DFT results

- MgBe2S3 [Cc], F on S's site, site 4a at 0.35 0.4 0.09, in the growth that favours it most: r²SCAN with HSE06 band edges formation energy in the +1 charge state with the Fermi level at the valence band maximum -1.24 eV, formation energy in the -1 charge state with the Fermi level at the valence band maximum 6.01 eV
- Bi5Ir2O12 [C2/m, no. 12]: r²SCAN N(EF) including spin-orbit coupling 0.31 per eV per atom
- YH2Br [R-3m]: HSE theoretical single-layer band gap 2.50 eV
- O4TaTi [Cmmm, no. 65]: r²SCAN absolute local spin moment on Ti including SOC 0.48 μ_B, total spin magnetic moment with spin-orbit coupling 0.80 μB per formula unit
- Ni2P2Sr [I4/mmm, no. 139], isolated Se solute atom: r²SCAN (remark: it replaces P) solution enthalpy at the solid solubility limit 2.22 eV, change in volume on solute incorporation 4.5 Å³ per solute atom
- Ba2O2SeTeZn2 (10-10) [P3m1, no. 156], top layer half a plane of Zn2O2, then BaTe, from the bulk band edges: HSE E_vac − E_VBM 4.56 eV
- BaLa2O5Pt [P4/mbm, no. 127], lanthanum vacancy (VLa): r²SCAN with HSE06 band edges (remark: further charges may be stable) PL FWHM (300 K, electron capture, initial charge -2) 0.52 eV
- lanthanum fluoride (010) [Pmmn, no. 59], top layer half a plane of F, then LaF: r²SCAN surface energy σ 0.93 J m-2
- Se3SiY4 [I4/mmm, no. 139], pair of Si_Y and Y_Si antisite defects, charge: 0: r²SCAN ΔE for site exchange of a nearby atom pair 9.73 eV
- MgO3Zn2 [Imm2, no. 44], aluminum dopant on a zinc site (AlZn), in the growth regime where the defect forms most readily: r²SCAN with HSE06 band edges defect formation energy at mid-gap -0.92 eV
- CSiZr3 [Cmcm, no. 63], neutral zirconium vacancy (VZr), 8f position, fractional coordinates 0, 0.37, 0.05, zirconium-rich environment: r²SCAN formation energy before relaxation 5.03 eV
- Ge12Pt4Sr [Im-3, no. 204], pair of Ge_Pt and Pt_Ge antisite defects, charge: 0: r²SCAN ΔE for site exchange of a nearby atom pair 1.40 eV
- sodium peroxide (10-11) [P-62m, no. 189], top layer half a plane of Na, then Na and O, from the bulk band edges: HSE E_vac − E_VBM 3.75 eV
- As4Pd4TiZr2 (001) [Pm, no. 6], top layer half a plane of As, then Pd, Pd, As and Ti: r²SCAN vacuum work function 4.81 eV
- AsMoO6Sr (10-10) [P312, no. 149], top layer As, then 2 O, from the bulk band edges: r²SCAN+U electron affinity 3.98 eV
- alpha-alumina [R-3c, no. 167], chlorine–zinc defect pair (ClO–ZnAl): HSE trap level Et − Ev (2+/1+) 0.53 eV, trap depth Ec − Et (2+/1+) 7.58 eV, trap level Et − Ev (1+/0) 0.79 eV, trap depth Ec − Et (1+/0) 7.32 eV
- gallium nitride, migration of the bromine interstitial, wurtzite, singly negative: r²SCAN (remark: this method missed its lab check) E_mig for diffusion in three dimensions 1.38 eV
- strontium monofluorophosphate (001) [P21/c, no. 14], top layer O, then OF, from the bulk band edges: r²SCAN E_vac − E_VBM 7.56 eV
- BaGe7P12 (11-20) [R-3, no. 148], top layer half a plane of BaGe, then P, from the bulk band edges: r²SCAN electron affinity 3.33 eV
- ScRh3Si7 [R-3c], (0001) surface, ending in Sc over 3 Si and, on the other side, ending in 3 Si over Rh3Si: r²SCAN γ_avg 1.66 J m-2, mean direction-averaged surface stress (tensile positive) 1.2 N/m
- B3Ru2 [P63/mmc, no. 194], dilute tantalum dopant on a ruthenium site (TaRu): r²SCAN solution enthalpy at the solid solubility limit 1.51 eV, change in volume on solute incorporation 4.4 Å³ per solute atom
- Cu0.254Al0.746 [Fm-3m, no. 225], substitutionally disordered alloy: r²SCAN formation energy -0.05 eV per atom
- GaMg2N4Sb [Pmn21, no. 31], silicon dopant on a gallium site (SiGa), chemical potentials set by the host's decomposition products: r²SCAN with HSE06 band edges formation energy in the +1 charge state with the Fermi level at the valence band maximum -0.96 eV, formation energy in the 0 charge state with the Fermi level at the valence band maximum 1.65 eV
- CeS3Yb (011) [Cmcm, no. 63], top layer S, then S, S and Ce2Yb2: r²SCAN surface energy σ 0.57 J m-2
- monoclinic ZrO2 [P21/c], Cl on O's site next to Y on Zr's site: HSE (remark: the host may rearrange around Cl_O–Y_Zr(+2)) trap level Et − Ev (4+/2+) 0.34 eV, trap depth Ec − Et (4+/2+) 4.86 eV, trap level Et − Ev (2+/0) 0.74 eV, trap depth Ec − Et (2+/0) 4.47 eV
- Zn2SnO4 [P4122], Li on Zn's site, site 4a at 0 0.22 0: r²SCAN with HSE06 band edges trap level Et − Ev (0/1-) 0.88 eV, trap depth Ec − Et (0/1-) 2.38 eV
- cassiterite (tin dioxide), tantalum–vacancy defect pair (TaSn–VSn): r²SCAN (remark: Ta_Sn–v_Sn can rearrange into a lower defect) lowest total energy found for defects 4.76 Å apart minus that of the nearest pair in the -3 charge state 1.88 eV
- AgAlTeSe [I212121], Sr on Ag's site: r²SCAN+rVV10 with HSE06 band edges trap level Et − Ev (1+/0) 2.04 eV, trap depth Ec − Et (1+/0) 0.03 eV
- aragonite calcium carbonate, calcium vacancy (VCa): r²SCAN with HSE06 band edges (remark: further charges may be stable) PL FWHM (300 K, electron capture, initial charge -1) 0.87 eV
- wurtzite-stannite CdCu2Se4Si, indium dopant on a cadmium site (InCd): DD-RSH-CAM trap level Et − Ev (1+/0) 1.80 eV, trap depth Ec − Et (1+/0) 0.33 eV, trap level Et − Ev (0/1-) 1.82 eV, trap depth Ec − Et (0/1-) 0.31 eV
- Ba2CaIn2P4 (010) [C2/m, no. 12], top layer Ba2CaIn2P4, then Ba2CaIn2P4, from the bulk band edges: HSE electron affinity 2.70 eV
- Mo6Se8Tm (11-20) [R-3, no. 148], top layer Se, then Se and Mo: r²SCAN vacuum work function 5.16 eV